DFT results

V_O near the a-Al2O3/1L-MoS2 interface, 4.4 Å deep in the a-Al2O3 layer measured from interface 1, bonded to 3 Al
functional: r2SCAN+rVV10
remark: one site in one model; one charge is only metastable; includes a wider rearrangement of the stack; not converged with the cell's size; a lower structure may be missing; the same calculation in HSE06 missed its lab check
CTL (+2/+1) referenced to the VBM of single-layer MoS2: 2.47 eV
CTL (+2/0) referenced to the VBM of single-layer MoS2: 2.33 eV